DFT-r2SCAN predicts that the point defect Hf_Be in bromellite (BeO) (remark: the spin is unsure) has a Hf local moment for q = +1 (PAW sphere) of 0.68 μ_B, a Hf local moment for q = 0 (PAW sphere) of 1.23 μ_B, a Hf local moment for q = -1 (PAW sphere) of 0.57 μ_B and a Hf local moment for q = -3 (PAW sphere) of 0.40 μ_B.